Ar migration by the interstitial mechanism in rhombohedral LaAlO3 (space group R-3c) (path: the lowest for long-range travel, charge 0) was studied in GGA-PBEsol (remark: rough, as the host's stress is far from linear; a rival form or path lies close; not checked against measurements), where its lowest principal value of the saddle's elastic dipole less the ground state's orientation average (positive if it expands the crystal) equals -5.6 eV, its middle principal value of the saddle's elastic dipole less the ground state's orientation average (positive if it expands the crystal) equals 0.0 eV and its highest principal value of the saddle's elastic dipole less the ground state's orientation average (positive if it expands the crystal) equals 16.6 eV.

Within GGA-PBEsol, diffusion of Ta-site Ag via Ta vacancies in bcc tantalum (path: the lowest for long-range travel) (remark: this method missed its lab check) is found to have a lowest principal value of the saddle's elastic dipole less the ground state's orientation average (positive if it expands the crystal) of -1.7 eV, a middle principal value of the saddle's elastic dipole less the ground state's orientation average (positive if it expands the crystal) of 4.0 eV and a highest principal value of the saddle's elastic dipole less the ground state's orientation average (positive if it expands the crystal) of 4.0 eV.

Pd diffusing interstitially in cubic scandium oxide (space group Ia3̄) (path: the lowest for long-range travel, charge 0) was studied in HSE (remark: a rival form or path lies close; not checked against measurements), where its lowest principal value of the saddle's elastic dipole less the ground state's orientation average (positive if it expands the crystal) equals -3.6 eV, its middle principal value of the saddle's elastic dipole less the ground state's orientation average (positive if it expands the crystal) equals 3.6 eV and its highest principal value of the saddle's elastic dipole less the ground state's orientation average (positive if it expands the crystal) equals 13.5 eV.

P diffusing interstitially in cuprous oxide (Cu₂O) (space group Pn3̄m) (path: the lowest for long-range travel, charge +1) was studied in r²SCAN (remark: a rival form or path lies close; not checked against measurements), where its lowest principal value of the saddle's elastic dipole less the ground state's orientation average (positive if it expands the crystal) equals -7.2 eV, its middle principal value of the saddle's elastic dipole less the ground state's orientation average (positive if it expands the crystal) equals -5.5 eV and its highest principal value of the saddle's elastic dipole less the ground state's orientation average (positive if it expands the crystal) equals -2.9 eV.

Within GGA-PBEsol, Cl diffusing interstitially in quartz-type germanium dioxide (path: the lowest for long-range travel along one line, charge +1) (remark: not checked against measurements) is found to have a lowest principal value of the saddle's elastic dipole less the ground state's orientation average (positive if it expands the crystal) of -2.1 eV, a middle principal value of the saddle's elastic dipole less the ground state's orientation average (positive if it expands the crystal) of 3.2 eV and a highest principal value of the saddle's elastic dipole less the ground state's orientation average (positive if it expands the crystal) of 4.9 eV.

Ru diffusing interstitially in zircon-type hafnium silicate (path: the lowest for long-range travel along one line, charge +2) was studied in HSE (remark: a change of spin could lower the barrier; the supercell may bias an open shell's anisotropy; not checked against measurements), where its lowest principal value of the saddle's elastic dipole less the ground state's orientation average (positive if it expands the crystal) equals -2.3 eV, its middle principal value of the saddle's elastic dipole less the ground state's orientation average (positive if it expands the crystal) equals 11.3 eV and its highest principal value of the saddle's elastic dipole less the ground state's orientation average (positive if it expands the crystal) equals 16.6 eV.

Diffusion of Co-site Ga via Co vacancies in hcp cobalt (path: the lowest for long-range travel) was studied in GGA-PBEsol (remark: a rival form or path lies close; the same calculation in RPBE missed its lab check), where its lowest principal value of the saddle's elastic dipole less the ground state's orientation average (positive if it expands the crystal) equals -1.5 eV, its middle principal value of the saddle's elastic dipole less the ground state's orientation average (positive if it expands the crystal) equals -0.6 eV and its highest principal value of the saddle's elastic dipole less the ground state's orientation average (positive if it expands the crystal) equals 8.5 eV.

Within GGA-PBEsol, Sn diffusing interstitially in calcium fluoride (CaF₂) (space group Fm3̄m) (path: the lowest for long-range travel, charge 0) (remark: depends on the cell's size; a rival form or path lies close; not checked against measurements) is found to have a lowest principal value of the saddle's elastic dipole less the ground state's orientation average (positive if it expands the crystal) of -6.0 eV, a middle principal value of the saddle's elastic dipole less the ground state's orientation average (positive if it expands the crystal) of 0.2 eV and a highest principal value of the saddle's elastic dipole less the ground state's orientation average (positive if it expands the crystal) of 14.5 eV.

Diffusion of O-site N via O vacancies in cubic yttrium oxide (space group Ia3̄) (path: the lowest for long-range travel, charge -1) was studied in HSE (remark: a rival form or path lies close; not checked against measurements), where its lowest principal value of the saddle's elastic dipole less the ground state's orientation average (positive if it expands the crystal) equals -2.6 eV, its middle principal value of the saddle's elastic dipole less the ground state's orientation average (positive if it expands the crystal) equals 1.8 eV and its highest principal value of the saddle's elastic dipole less the ground state's orientation average (positive if it expands the crystal) equals 5.5 eV.

Diffusion of Si-site Se via Si vacancies in 3C-silicon carbide (space group F4̄3m) (path: the lowest for long-range travel, charge +1) was studied in DD-r2SCAN (remark: not checked against measurements), where its lowest principal value of the saddle's elastic dipole less the ground state's orientation average (positive if it expands the crystal) equals 4.4 eV, its middle principal value of the saddle's elastic dipole less the ground state's orientation average (positive if it expands the crystal) equals 19.1 eV and its highest principal value of the saddle's elastic dipole less the ground state's orientation average (positive if it expands the crystal) equals 23.8 eV.

Within GGA-PBEsol, diffusion of Zn-site Be via Zn vacancies in cubic zinc sulfide (path: the lowest for long-range travel, charge -2) (remark: not checked against measurements) is found to have a lowest principal value of the saddle's elastic dipole less the ground state's orientation average (positive if it expands the crystal) of -0.9 eV, a middle principal value of the saddle's elastic dipole less the ground state's orientation average (positive if it expands the crystal) of 1.5 eV and a highest principal value of the saddle's elastic dipole less the ground state's orientation average (positive if it expands the crystal) of 4.9 eV.

Within GGA-PBEsol, F migration by the interstitial mechanism in zinc-blende ZnSe (space group F-43m) (path: the lowest for long-range travel, charge -1) (remark: not checked against measurements) is found to have a lowest principal value of the saddle's elastic dipole less the ground state's orientation average (positive if it expands the crystal) of -3.8 eV, a middle principal value of the saddle's elastic dipole less the ground state's orientation average (positive if it expands the crystal) of -2.3 eV and a highest principal value of the saddle's elastic dipole less the ground state's orientation average (positive if it expands the crystal) of 4.0 eV.

K diffusing interstitially in zircon (ZrSiO₄) (path: the lowest for long-range travel along one line, charge +1) was studied in GGA-PBEsol (remark: not checked against measurements), where its lowest principal value of the saddle's elastic dipole less the ground state's orientation average (positive if it expands the crystal) equals -2.2 eV, its middle principal value of the saddle's elastic dipole less the ground state's orientation average (positive if it expands the crystal) equals 0.9 eV and its highest principal value of the saddle's elastic dipole less the ground state's orientation average (positive if it expands the crystal) equals 3.8 eV.

Diffusion of Ta-site Ni via Ta vacancies in rock-salt tantalum carbide (path: the lowest for long-range travel) was studied in GGA-PBEsol (remark: a rival form or path lies close; not checked against measurements), where its lowest principal value of the saddle's elastic dipole less the ground state's orientation average (positive if it expands the crystal) equals 4.2 eV, its middle principal value of the saddle's elastic dipole less the ground state's orientation average (positive if it expands the crystal) equals 12.5 eV and its highest principal value of the saddle's elastic dipole less the ground state's orientation average (positive if it expands the crystal) equals 27.0 eV.

Ag diffusing interstitially in anatase titanium dioxide (space group I4₁/amd) (path: the lowest for long-range travel, charge +2) was studied in r²SCAN (remark: the supercell may bias an open shell's anisotropy; not checked against measurements), where its lowest principal value of the saddle's elastic dipole less the ground state's orientation average (positive if it expands the crystal) equals -6.8 eV, its middle principal value of the saddle's elastic dipole less the ground state's orientation average (positive if it expands the crystal) equals 6.1 eV and its highest principal value of the saddle's elastic dipole less the ground state's orientation average (positive if it expands the crystal) equals 12.7 eV.

Within RPBE, diffusion of Ti-site Ni via Ti vacancies in titanium nitride (TiN) (path: the lowest for long-range travel) (remark: not checked against measurements) is found to have a lowest principal value of the saddle's elastic dipole less the ground state's orientation average (positive if it expands the crystal) of 0.0 eV, a middle principal value of the saddle's elastic dipole less the ground state's orientation average (positive if it expands the crystal) of 8.4 eV and a highest principal value of the saddle's elastic dipole less the ground state's orientation average (positive if it expands the crystal) of 17.7 eV.